First-principles data

C diffusion along the Σ9 (114)[1-10] symmetric tilt grain boundary in bcc Mo by RPBE (remark: the same calculation in r2SCAN missed its lab check) → activation energy for migration of interstitial C along [1-10] 1.59 eV, activation energy for migration of interstitial C along [22-1] 3.25 eV
C diffusion along the coincidence interface of Mo(110) with two sheets of graphene, supercell with 16:22 surface unit cells, rotation angle 6.2°, in-plane strains in graphene of -0.1% and -2.6% by rev-vdW-DF2 (remark: the same calculation in r2SCAN missed its lab check; an idealized interface; some host atoms leave their sites in the lowest form) → activation energy for migration of interstitial C along [-111] 1.84 eV, activation energy for migration of interstitial C along [1-12] 1.84 eV
C diffusion along the coincidence interface of Rh(111) with two sheets of graphene, supercell with 13:16 surface unit cells, rotation angle 13.9°, in-plane strains in graphene of -1.6% and -1.6% by RPBE+D4 (remark: the same calculation in r2SCAN missed its lab check; an idealized interface; its electronic state is unsure; its dispersion energy is unsure) → activation energy for migration of interstitial C along [-101] 0.84 eV, activation energy for migration of interstitial C along [1-21] 0.84 eV